Simulation summary

DFT-r2SCAN run on substitutional F on the O site in amorphous In-Zn-O (In:Zn = 5:1), fluoride-type F with bonds of 2.13 Å to Zn and of 2.26 and 2.29 Å to In, defect in the +1 state (remark: a learned potential made the glass) finished: highest harmonic vibrational frequency of the defect atoms (host fixed) = 294 cm⁻¹, net Bader charge of that fluorine atom = -0.81 e
DFT-r2SCAN run on interstitial F in a non-crystalline In-Ga-Zn mixed oxide (In:Ga:Zn = 1:1:4 by moles of metal), charge -1, as a fluoride ion, with F bonded to Zn at 2.10 Å, Zn at 2.19 Å, Zn at 2.24 Å, In at 2.49 Å (remark: a learned potential made the glass) finished: highest harmonic vibrational frequency of the defect atoms (host fixed) = 295 cm⁻¹, net Bader charge of that fluorine atom = -0.81 e
DFT-r2SCAN run on O interstitial in amorphous Ga-Zn-O (Ga:Zn = 2:1), charge -2, as an oxide ion, with O bonded to Ga at 1.88 Å, Zn at 1.91 Å, Zn at 1.94 Å (remark: a learned potential made the glass) finished: highest harmonic vibrational frequency of the defect atoms (host fixed) = 658 cm⁻¹, net Bader charge of that oxygen atom = -1.30 e
DFT-r2SCAN run on substitutional Cl on the O site in amorphous In-Zn-O (In:Zn = 1:3), charge +1, as a chloride ion, with Cl bonded to In at 2.50 Å, Zn at 2.67 Å, In at 2.72 Å, Zn at 2.77 Å (remark: a learned potential made the glass) finished: highest harmonic vibrational frequency of the defect atoms (host fixed) = 288 cm⁻¹, net Bader charge of that chlorine atom = -0.67 e
DFT-r2SCAN run on interstitial F in a non-crystalline In-Ga-Zn mixed oxide (In:Ga:Zn = 2:3:1 by moles of metal), net charge -1, twofold-coordinated fluoride, Ga–F = 1.96 Å, Zn–F = 2.04 Å (remark: a learned potential made the glass) finished: highest harmonic vibrational frequency of the defect atoms (host fixed) = 414 cm⁻¹, net Bader charge of that fluorine atom = -0.80 e
DFT-r2SCAN run on Cl_O in amorphous In-Ga-Zn-O (In:Ga:Zn = 1:1:2), charge +1, as a chloride ion, with Cl bonded to Ga at 2.28 Å, Zn at 2.48 Å, Zn at 2.50 Å (remark: a learned potential made the glass) finished: highest harmonic vibrational frequency of the defect atoms (host fixed) = 273 cm⁻¹, net Bader charge of that chlorine atom = -0.65 e
DFT-r2SCAN run on interstitial O in a non-crystalline In-Ga-Zn mixed oxide (In:Ga:Zn = 4:1:1 by moles of metal), charge -2, as an oxide ion, with O bonded to In at 2.02 Å, In at 2.06 Å, In at 2.24 Å (remark: a learned potential made the glass; a lower form exists) finished: highest harmonic vibrational frequency of the defect atoms (host fixed) = 664 cm⁻¹, net Bader charge of that oxygen atom = -1.25 e